{"compound": "Sr-Co-Zn-Ga compound SrCoZn2Ga", "space_group": "P4/mmm", "method": "r2SCAN", "net spin moment [μB per atom]": 0.00}
{"compound": "double hexagonal close-packed yttrium", "method": "r2SCAN", "net spin moment [μB per atom]": 0.00}
{"compound": "RaCuAmO2(BO3)", "space_group": "P4bm", "method": "r2SCAN+U", "net spin moment [μB per atom]": 0.00}
{"compound": "sodium zinc iron oxide (Na4ZnFeO6)", "space_group": "C2", "method": "r2SCAN+U", "net spin moment [μB per atom]": 0.00}
{"compound": "silver chromium niobium sulfide (Ag2Cr3NbS8)", "space_group": "P2/m", "method": "r2SCAN", "net spin moment [μB per atom]": 0.00}
{"compound": "silver gold neptunium chloride (Ag2AuNpCl8)", "space_group": "P-1", "method": "r2SCAN+rVV10", "net spin moment [μB per atom]": 0.00}
{"compound": "bismuth manganese oxide (BiMn7O12)", "space_group": "Cm", "method": "r2SCAN+U", "net spin moment [μB per atom]": 1.40}
{"compound": "calcium manganese ruthenium silicide (Ca4Mn3RuSi4)", "space_group": "P-4m2", "method": "r2SCAN", "net spin moment [μB per atom]": 0.22}